DFT results

## NaLi$_{3}$H$_{8}$N$_{4}$ (No. 5), at 4.5 GPa
PBE results
electron band mass: 0.53 m0

## Eu$_{2}$SrIrO$_{6}$ (No. 225)
PBEsol results
total magnetic moment per atom: 1.40 μ_B/atom